Q: What does DD-PBE0 on HSE06 geometries give for C on O's site next to Y on Hf's site in monoclinic HfO2 (P21/c) (charge +2, spin 1/2, on the O site with 3 Hf at a mean 2.08 Å, about C1 symmetry, nucleus: O with 1 C at 1.41 Å and 3 Hf at 2.22 to 2.52 Å, 1.41 Å from the atom with the most spin)?
A: The isotropic ¹⁷O hyperfine coupling a is -8.83 MHz, the axial ¹⁷O hyperfine coupling b (A∥ = a + 2b) is -14.3 MHz, the quadrupole coupling eQVzz/h of ¹⁷O is -7.69 MHz and the net spin on the atom (in its Voronoi cell) is 0.088 electrons.

Q: What does HSE06 give for zinc incorporated on the aluminum sublattice adjacent to hydrogen at an interstitial site in alpha-alumina (R-3c) (charge -1, spin 1/2, about C3 symmetry, nucleus: O with 4 Al at 1.82 to 2.03 Å, 4.27 Å from the atom with the most spin, mean of 3 alike) (remark: this charge is never the stable one)?
A: The isotropic ¹⁷O hyperfine coupling a is -2.07 MHz, the axial ¹⁷O hyperfine coupling b (A∥ = a + 2b) is -0.45 MHz, the quadrupole coupling eQVzz/h of ¹⁷O is 2.21 MHz, the field-gradient asymmetry η is 0.84, the net spin on the atom (in its Voronoi cell) is 0.002 electrons and the net p spin on the atom (in its PAW sphere) is 0.002 electrons.